Computed values

Compound	Space group	Case	Method	Remark	Result
Mg_i in a-SiOCN:H (11% H)	-	q = +1, EF = Eg/2 above the VBM, average of the lowest-energy sites of all cells	PBEsol on r²SCAN geometries	not checked against measurements; the glass is a bond-switching model; charge or spin leaves the guest in some cells; the glass settled further in some cells	heat of solution relative to bulk Mg 0.38 eV; E_sol vs. isolated Mg atom -1.33 eV
cubic ScAl	Pm-3m	Y dopant on a Sc site (Y_Sc)	RPBE on r²SCAN geometries	not checked against measurements	dissolution energy of Y with elemental bulk Y and Sc as reference states 0.21 eV
hexagonal tantalum disilicide	P6₂22	interstitial Cd atom (Cdᵢ)	optB86b-vdW on r²SCAN geometries	not checked against measurements; it pushes an atom of Si off its site	dissolution energy of Cd, referenced to bulk Cd 5.94 eV
hexagonal molybdenum monocarbide	P-6m2	Ti dopant on a Mo site (Ti_Mo)	PBEsol on r²SCAN geometries	not checked against measurements	dissolution energy of Ti with elemental bulk Ti and Mo as reference states 0.10 eV
an extra Cs atom in porous organosilicate glass (SiCOH) with two methyl groups to three Si	-	charge +1, Fermi level at mid-gap, mean over cells' lowest sites	r²SCAN	not checked against measurements; the glass is a bond-switching model	heat of solution relative to bulk Cs -2.01 eV; E_sol vs. isolated Cs atom -2.69 eV
orthorhombic titanium disilicide	Cmcm	interstitial Os atom (Osᵢ)	optB86b-vdW on r²SCAN geometries	not checked against measurements	dissolution energy of Os, referenced to bulk Os 1.69 eV
hexagonal Ti₂AlC	P6₃/mmc	Li dopant on an Al site (Li_Al)	optB86b-vdW on r²SCAN geometries	not checked against measurements; a structure wasn't relaxed in its final electronic state	dissolution energy of Li with elemental bulk Li and Al as reference states 1.82 eV
interstitial Ta in amorphous W₃₆Si₁₄N₅₀	-	initially placed in the largest voids and relaxed, averaged over sites	RPBE on r²SCAN geometries	not checked against measurements; a learned potential made the glass; the glass settled further at some sites	heat of solution relative to bulk Ta -0.92 eV
Al₃O₃N (amorphous)	-	one N2 molecule, most stable site in a single supercell, center 2.08 Å from the nearest unperturbed host atom, shortest guest–host distance d(N–O) = 2.34 Å	PBE0-D3(BJ) on r²SCAN+rVV10 geometries	not checked against measurements; a learned potential made the glass; for the intact gas, which may also react with the glass	solution energy (relative to the free gas, negative if bound) 1.80 eV
Nb2N	P-31m	interstitial Mn	PBEsol on r²SCAN geometries	not checked against measurements; it pushes an atom of N off its site	dissolution energy of Mn, referenced to bulk Mn 4.53 eV
cubic zirconium carbide	Fm-3m	Cr dopant on a Zr site (Cr_Zr), element-rich limits at μi = μi(pure element) or where a vacancy formation energy reaches zero, other compounds neglected	r²SCAN	not checked against measurements	solution energy of Cr under Zr-rich conditions, relative to bulk Cr 2.59 eV; solution energy of Cr under C-rich conditions, relative to bulk Cr 1.44 eV
TiSi	Pnma	Rh on Si's site, rich limits set by the pure elements or spontaneous vacancies, ignoring other compounds	PBEsol on r²SCAN geometries	not checked against measurements	solution energy of Rh under Ti-rich conditions, relative to bulk Rh -0.52 eV; solution energy of Rh under Si-rich conditions, relative to bulk Rh 1.19 eV
cubic hafnium carbide	Fm-3m	interstitial Au atom (Auᵢ)	PBEsol on r²SCAN geometries	not checked against measurements; it pushes an atom of C off its site	dissolution energy of Au, referenced to bulk Au 7.98 eV
MoSi2	I4/mmm	S trapped at a vacancy of Mo, S next to 5 Si, including the vacancy's formation, S taken from S2 gas, removed Mo referred to the pure element	r²SCAN	not checked against measurements; vacancy energies converge slowly with the cell's size in this crystal	solution energy E_sol excluding zero-point energy 5.13 eV; zero-point-corrected energy of solution ΔE_sol 5.16 eV
interstitial Rh in amorphous Si₂N₂O	-	q = +2, EF = Eg/2 above the VBM, average of the lowest-energy sites of all cells	HSE06 on r²SCAN geometries	not checked against measurements; a learned potential made the glass; the guest binds to a flaw of the glass in some cells	E_sol vs. isolated Rh atom -0.29 eV
NbSi2	P6222	Be on Si's site, rich limits set by the pure elements or spontaneous vacancies, ignoring other compounds	RPBE on r²SCAN geometries	not checked against measurements	solution energy of Be under Nb-rich conditions, relative to bulk Be -0.08 eV; solution energy of Be under Si-rich conditions, relative to bulk Be 0.71 eV
RuSi	Pm-3m	interstitial Zn	optB86b-vdW on r²SCAN geometries	not checked against measurements; it pushes an atom of Si off its site	dissolution energy of Zn, referenced to bulk Zn 6.15 eV
an extra Pd atom in amorphous Ni50Zr50	-	relaxed from the largest voids, mean over sites	r²SCAN	not checked against measurements; a learned potential made the glass	heat of solution relative to bulk Pd -0.80 eV; solution energy at the saddle point of the lowest-barrier hop, relative to bulk Pd 0.20 eV
interstitial Pt in amorphous Ta₄N	-	initially placed in the largest voids and relaxed, averaged over sites	PBEsol on r²SCAN geometries	not checked against measurements; a learned potential made the glass	heat of solution relative to bulk Pt -1.69 eV
an extra Pt atom in amorphous W2C	-	relaxed from the largest voids, mean over sites	PBEsol on r²SCAN geometries	not checked against measurements; a learned potential made the glass; an estimate, as the glass settled further at some sites	heat of solution relative to bulk Pt 0.36 eV
hexagonal zirconium	P6₃/mmc	substitutional Ir (Ir_Zr)	RPBE on r²SCAN geometries	not checked against measurements	dissolution energy of Ir, referenced to bulk Ir -0.67 eV
silicon-rich hydrogenated amorphous silicon nitride (SiN:H) with 13% H (modelled as Si52N56H16)	-	one HF molecule, at one cell's lowest site, centred 2.06 Å from the nearest atom of the undisturbed glass, closest contact H to N 1.54 Å	rev-vdW-DF2 on r²SCAN+rVV10 geometries	not checked against measurements; the glass is a bond-switching model; for the intact gas, which may also react with the glass	solution energy (relative to the free gas, negative if bound) -0.26 eV
HfB2	P6/mmm	Cl trapped at a vacancy of B, Cl next to 1 B, including the vacancy's formation, Cl taken from HCl with release of H2, removed B referred to the pure element	r²SCAN	not checked against measurements	solution energy E_sol excluding zero-point energy 10.07 eV; zero-point-corrected energy of solution ΔE_sol 10.08 eV
additional Mo atom in BPSG containing three B and two P atoms for every 14 Si atoms	-	charge state q = 0, lowest-energy site per supercell, averaged over supercells	DD-PBE0 on r²SCAN geometries	not checked against measurements; the glass is a bond-switching model; an electronic state is unsure	E_sol vs. isolated Mo atom -0.79 eV